DFT results

When Nb4Ir3Pt [P2/m] (at 2.5 GPa) is calculated with GGA-PBEsol, the volume is 15.5 Å³ per atom. When orthorhombic In2STe2 [Imm2, No. 44] is calculated with r²SCAN, the lattice constant a is 4.392 Å, the lattice constant b is 12.79 Å, the lattice constant c is 6.053 Å, the density is 5.047 g/cm³ and the mean distance to the nearest neighbour is 2.582 Å. When tetragonal UNi2B2C [I4/mmm, No. 139] is calculated with GGA-PBEsol, the density of states within about 0.4 eV of the Fermi level is 0.996 states/eV per atom and the largest spin moment on one atom is 0.982 μB. We ran r²SCAN on RuRhCo6 [Pmm2] (+1% biaxial strain in the (001) plane) and found that its density of states within about 0.2 eV of the Fermi level is 0.959 states/eV per atom, its spin polarisation near the Fermi level is -33.78 % and its largest spin moment on one atom is 1.911 μB. We ran LDA on PtCo2GeSi2 [Amm2] and found that its density of states within about 0.2 eV of the Fermi level is 0.535 states/eV per atom. When Nb2GaC MAX phase (+1% axial strain along [0001] at fixed cross-section) is calculated with r2SCAN+SOC, the calculated band gap is 0.00 eV. When hexagonal CsIrS2 [P63/mmc, No. 194] is calculated with GGA-PBEsol, the hole mass (harmonic mean over directions) is 0.772 m_e, the shear modulus (Hill average) is 44.32 GPa, the Young's modulus (Hill average) is 111.7 GPa, the elastic constant C11 is 169.5 GPa and the elastic constant C12 is 61.47 GPa. When monoclinic Fe3Ni7 [C2/m, No. 12] (under biaxial strain of +1.5% in the (001) plane) is calculated with r²SCAN, the longest distance from Fe to its first shell of neighbours is 2.656 Å and the strain normal to the (001) plane is -1.125 %. We ran PET-OMAD-S (machine-learned potential) on cubic Ba4As2S [Fd-3m, No. 227] and found that its longitudinal speed of sound in a polycrystal is 3.103 km/s, its transverse speed of sound in a polycrystal is 1.442 km/s and its elastic Debye temperature is 138.4 K. When monoclinic Cr2TiNbN4 [Cm, No. 8] is calculated with r²SCAN, the density of states within about 0.4 eV of the Fermi level is 0.254 states/eV per atom and the largest spin moment on one atom is 2.471 μB. We ran HSE on GaAlBSb3 [Cm] and found that its calculated band gap is 0.66 eV. When trigonal Ag2PdSn [P3m1, No. 156] is calculated with r²SCAN, the volume is 18.6 Å³ per atom. When orthorhombic ordered Sc2CS0.5Te0.25Se0.25 [Imm2, No. 44] is calculated with GGA-PBEsol, the volume is 15.8 Å³ per atom. We ran GGA-PBEsol on CrPtPdNi [P2/m] (+0.8% biaxial strain in the (010) plane) and found that its density of states within about 0.4 eV of the Fermi level is 1.260 states/eV per atom, its largest spin moment on one atom is 2.836 μB, its energy relative to the unstrained cell is 2.025 meV/atom and its mean in-plane stress, positive in tension is 3.047 GPa. When monoclinic ordered Zr0.5Ti1.5CoNiGe2 [Pm, No. 6] is calculated with r²SCAN, the calculated band gap is 0.00 eV. When Gd2S2Te [I4/mmm] is calculated with GGA-PBEsol, the largest spin moment on one atom is 6.766 μB. When Ca2NbO4 [I4/mmm] is calculated with BEEF-vdW, the formation energy is -2.84 eV per atom. We ran r²SCAN on Zn7CuO8 [P4/mmm] (-2% biaxial strain in the (110) plane) and found that its net magnetic moment is 0.06 μB per atom. We ran HSE on trigonal ordered CaCd0.5Zn0.5OS [P3m1, No. 156] and found that its calculated band gap is 3.15 eV. When monoclinic RhNiSi3Ge [P2/m, No. 10] is calculated with PET-OMat-S (machine-learned potential), the bulk modulus is 143 GPa. When cubic MnCo2 [Fd-3m, No. 227] (lattice parameters set to TiCo2 values) is calculated with TM, the net magnetic moment is 2.32 μB per atom. When orthorhombic K2LiBi [Cmcm, No. 63] is calculated with r²SCAN (remark: without LO-TO splitting), the highest zone-center phonon frequency is 427 cm⁻¹. When orthorhombic NbRu4Al3 [Cmmm, No. 65] (under biaxial strain of +1.6% in the (100) plane) is calculated with GGA-PBEsol, the density of states within about 0.2 eV of the Fermi level is 0.497 states/eV per atom, the energy relative to the unstrained cell is 9.300 meV/atom and the mean in-plane stress, positive in tension is 6.584 GPa. We ran r²SCAN on cubic KAlHfTiO6 [F-43m, No. 216] and found that its density is 5.173 g/cm³, its mean distance to the nearest neighbour is 2.113 Å, its lattice constant a is 7.930 Å and its mean distance from the Al site to its 12 nearest neighbours is 2.804 Å.